{"compound": "rhombohedral RbSmSe2(10-14) deposited on rhombohedral germanium telluride (11-20)", "method": "r2SCAN+rVV10", "work of separation [J/m²]": 0.433, "shortest distance across [Å]": 2.69, "interface dipole [eV]": -1.00}
{"compound": "cubic zinc selenide (110) deposited on orthorhombic nickel ferrite (100) [spinel (110)]", "method": "r2SCAN+rVV10", "work of separation [J/m²]": 1.11, "shortest distance across [Å]": 1.95, "interface dipole [eV]": -0.0760}
{"compound": "AgMo gate electrode on a-ZrO2", "method": "r²SCAN", "remark": "a learned potential made the glass", "work function of the parted electrode [eV]": 4.04, "unrelaxed work of separation [J/m²]": 0.931}
{"compound": "face-centered cubic platinum(100) deposited on cubic dititanium carbide (100)", "method": "r2SCAN+rVV10", "work of separation [J/m²]": 4.81, "shortest distance across [Å]": 2.10, "contact potential [eV]": 1.99}
{"compound": "LaTiGe3", "space_group": "P6_3/mmc", "system": "(30-31) facet", "method": "r²SCAN", "surface energy [J/m2]": 1.3}
{"compound": "bilayer with tungsten disulfide on top of germanium diiodide", "method": "r2SCAN+rVV10", "binding energy [meV/Å²]": 13.3, "spacing [Å]": 3.59, "interface dipole [eV]": 0.0641}
{"compound": "cubic iridium(111) deposited on trigonal BaMg2As2(0001)", "method": "r2SCAN+rVV10", "shortest distance across [Å]": 2.46, "interface dipole [eV]": 2.56}
{"compound": "Im-3m V(111) on P63/mmc Zn(0001)", "method": "r2SCAN+rVV10", "work of separation [J/m²]": 3.56, "shortest distance across [Å]": 2.59, "contact potential [eV]": -0.490}
{"compound": "platinum(111) in contact with titanium dioxide (110) (brookite structure)", "method": "r2SCAN+rVV10", "remark": "this method failed a lab check: a work of adhesion's change between two substrates", "work of separation [J/m²]": 0.820, "work of adhesion (at most twice the metal's surface energy) [J/m²]": 0.817, "contact angle [degrees]": 128}
{"compound": "cubic germanium(100) deposited on t-HfO2(001)", "method": "r2SCAN+rVV10", "work of separation [J/m²]": 0.921, "shortest distance across [Å]": 1.93, "interface dipole [eV]": 0.223}
{"compound": "anticotunnite cesium sulfide (001)/cubic indium phosphide (100) interface", "method": "r2SCAN+rVV10 with HSE06 band edges", "valence offset (film less substrate) [eV]": 0.0512, "conduction offset (film less substrate) [eV]": 1.89}
{"compound": "cubic Co2MnSi(110)/perovskite potassium tantalate (110) contact", "method": "r2SCAN+rVV10 with HSE06 band edges", "remark": "this method failed a lab check: a barrier's change between two metals on one substrate", "electron barrier [eV]": -0.179, "hole barrier [eV]": 3.61}